Simulation summary

crystal & space group & system & method & remark & result \\
\hline
MnPd2PtO6 & Cmmm & -0.75% biaxial strain in the (001) plane & HSE06 & - & largest atomic spin magnetic moment 4.439 μ_B; energy relative to the unstrained structure 1.683 meV/atom; avg. in-plane stress (+ = tension) -3.274 GPa \\
LiLu2RuO6 & P21/c & -2.4% uniaxial strain along [010], other dimensions held & HSE06 & - & largest atomic spin magnetic moment 1.826 μ_B; energy relative to the unstrained structure 5.558 meV/atom; uniaxial stress (+ tensile, − compressive) -6.850 GPa \\
KRhF6 & R-3 & - & MS0 & - & largest atomic spin magnetic moment 1.239 μ_B \\
Rb2CrH5 & P4/mmm & - & r²SCAN+SOC & not the ground state & largest atomic spin magnetic moment 3.001 μ_B; max. abs. orbital moment on a single atom 0.014 μ_B \\